Fm-3m TiN(100) on Fm-3m NbC(100) by r²SCAN+rVV10 => work of separation W_sep 1.13 J m⁻², minimum atom–atom distance between film and substrate 2.10 Å, work function difference (TiN minus NbC) -0.844 eV
orthorhombic Y₃TaO₇(110) on t-ZrO₂(101) by r²SCAN+rVV10 => work of separation W_sep 2.96 J m⁻², minimum atom–atom distance between film and substrate 2.03 Å, interfacial dipole shift -0.336 eV
orthorhombic ScGe(111) on fcc Cu(100) by r²SCAN+rVV10 => work of separation W_sep 2.36 J m⁻², minimum atom–atom distance between film and substrate 2.32 Å, work function difference (ScGe minus Cu) -0.471 eV
tetragonal MgF₂(110) on t-HfO₂(100) by r²SCAN+rVV10 => work of separation W_sep 0.882 J m⁻², minimum atom–atom distance between film and substrate 2.06 Å, interfacial dipole shift 1.52 eV
Cmcm Y3Ge4(001) on Fm-3m SrF2(111) by r²SCAN+rVV10 (remark: this method failed a lab check: work of separation) => work of separation W_sep 0.753 J m⁻²
monoclinic La₂Si₂O₇(001) on rhombohedral CrCl₃(0001) by r²SCAN+rVV10 => work of separation W_sep 0.246 J m⁻², minimum atom–atom distance between film and substrate 3.03 Å, interfacial dipole shift 0.231 eV
cubic KCl(110) on tetragonal InGaSb₂(100) [zincblende (110)], fit 4 by r²SCAN+rVV10 => work of separation W_sep 0.529 J m⁻², minimum atom–atom distance between film and substrate 2.75 Å, interfacial dipole shift -1.57 eV
rhombohedral CdCl₂(0001) on rhombohedral Bi₂GeTe₄(0001) by r²SCAN+rVV10 => work of separation W_sep 0.185 J m⁻², minimum atom–atom distance between film and substrate 3.64 Å, interfacial dipole shift -0.0102 eV
F-43m InP(110) on R-3 BaSnF6(01-12) by r²SCAN+rVV10 => work of separation W_sep 0.697 J m⁻², minimum atom–atom distance between film and substrate 2.09 Å, interfacial dipole shift -0.535 eV
hexagonal ZrB₂(0001) on hexagonal AlN(0001)A by r²SCAN+rVV10 (remark: this method failed a lab check: work of separation) => work of separation W_sep 4.33 J m⁻²
antiferroelectric PbZrO₃(011) on tetragonal PtS(110) by r²SCAN+rVV10 => work of separation W_sep 0.980 J m⁻², minimum atom–atom distance between film and substrate 2.06 Å, interfacial dipole shift -0.802 eV
Pm-3m RuAl(110) on F-43m BN(110) by r²SCAN+rVV10 (remark: this method failed a lab check: work of separation) => work of separation W_sep 2.20 J m⁻²